{"formula": "SrPt2B2C", "sg": "I4/mmm", "xc": "DFT-r2SCAN", "reflectance at 450 nm [%]": 44, "reflectance at 550 nm [%]": 49, "reflectance at 633 nm [%]": 50, "reflectance at 650 nm [%]": 50}
{"formula": "La6Ga2N", "sg": "C2/m", "xc": "DFT-r2SCAN", "reflectance at 450 nm [%]": 56, "reflectance at 550 nm [%]": 56, "reflectance at 633 nm [%]": 56, "reflectance at 650 nm [%]": 57}
{"formula": "Hf2AsS2", "sg": "R-3m", "xc": "r2SCAN+rVV10", "reflectance at 450 nm [%]": 27, "reflectance at 550 nm [%]": 25, "reflectance at 633 nm [%]": 33, "reflectance at 650 nm [%]": 34}
{"formula": "Ni2PdPt3", "sg": "P4/mmm", "xc": "DFT-r2SCAN", "reflectance at 450 nm [%]": 66, "reflectance at 550 nm [%]": 68, "reflectance at 633 nm [%]": 72, "reflectance at 650 nm [%]": 73}